DFT results

Compound	Method	Remark	Vacancy formation energy of Ru [eV]	E_f(Ru_i) [eV]
volume diffusion of ruthenium in its own lattice	rev-vdW-DF2	the same calculation in r2SCAN missed its lab check	2.95	8.62